{"formula": "Si2H6* → 2 SiH3* on Si-terminated tetragonal WSi2(112) with 8.0 Cl/nm² preadsorbed", "case": "periodic surface cell of 1.24 square nanometres", "xc": "RPBE//rev-vdW-DF2", "remark": "the surface itself rearranges; the layer has a lower arrangement that the search missed; may include a further rebuilding of the surface; no saddle, and the path may rise further", "maximum of the proposed path's energy profile (separately adsorbed products set to zero) [eV]": 1.31}
{"formula": "the reaction SiH4* → SiH3* + H* on Rh(211) precovered with 5.6 Cl per nm²", "case": "1.07 nm² cell", "xc": "rev-vdW-DF2", "remark": "this method missed its lab check on clean surfaces' barriers; an adsorbed state may be short-lived; no saddle, as the path falls straight to the products; the top lies below the separated reactants or products", "maximum of the proposed path's energy profile (separately adsorbed products set to zero) [eV]": 2.23}
{"formula": "conversion of adsorbed BH3 to adsorbed BH2 plus adsorbed hydrogen on Ir(211) covered beforehand by 1.6 hfac per nm²", "case": "1.82 nm² cell, hfac: hexafluoroacetylacetonate", "xc": "r2SCAN+rVV10//rev-vdW-DF2", "remark": "the same calculation in rev-vdW-DF2 missed its lab check on clean surfaces' barriers; an adsorbed state may be short-lived; no saddle, as the path falls straight to the products; a reactant or product has no intact minimum; further bonds break past the saddle", "maximum of the proposed path's energy profile (separately adsorbed products set to zero) [eV]": 0.14}
{"formula": "the reaction Ru(Me-amd)* → Ru* + Me-amd* on Ru(10-15) precovered with 13.3 O per nm²", "case": "1.35 nm² cell, Me-amd: N,N'-dimethylacetamidinate", "xc": "r2SCAN+rVV10//rev-vdW-DF2", "remark": "the same calculation in rev-vdW-DF2 missed its lab check on clean surfaces' barriers; the layer rearranges into a higher form than its reference, and a lower one may exist; the search may have missed a lower arrangement of the layer; no saddle, and the path may rise further; the top lies below the separated reactants or products", "maximum of the proposed path's energy profile (separately adsorbed products set to zero) [eV]": -0.07}